| compound | system | functional | remark | nuclear quadrupole coupling constant C_Q of ¹⁷O [MHz] |
|---|---|---|---|---|
| a-InGaZnO4 model prepared by cooling at 270 K/ps | O atom (bonded to 1 In, 1 Ga and 1 Zn; 3.21 Å from the defect) at an O vacancy holding one H (charge -1; as H on metal; the missing O was bonded to 1 In, 1 Ga and 2 Zn; nearest metals Ga at 1.9 Å, In at 2.2 Å, Zn at 2.2 Å, Zn at 2.7 Å and Zn at 3.6 Å) | HSE06 on r2SCAN geometries | such values missed their lab check; a learned potential made the glass; it may ionize in a larger cell; metals trap two of the electrons, and in HSE06 such forms are almost never as stable as charge +1 | -4.22 |